Computed values

Compound; Case; Theory; Remark; Reaction energy (each species adsorbed separately) [eV]
elementary step HCOOH* → COOH* + H* on C6H6-covered Mo(321) with 1.2 preadsorbed C6H6 per nm²; A = 1.67 nm²; r²SCAN+rVV10//rev-vdW-DF2; not checked against measurements; -0.68